DFT results

r2SCAN+rVV10 predicts that MoCl5 adsorbed on a full inhibitor layer of aniline (bound by aniline → C6H6N* + H*; 1.7 per nm²), less one molecule per cell, on bare a-HfO2 (surface cell area 1.19 nm²) (remark: one patch of a glass that a learned potential made; the reference layer relaxed to a lower form) has a shortest distance from the molecule's Cl to the surface's Hf of 2.61 Å, a shortest distance from the molecule's Mo to the surface's O of 2.08 Å, a height of the precursor's Mo above the undisturbed layer's top heavy atom of -1.2 Å and a net Bader charge of the adsorbed molecule of -0.90 e.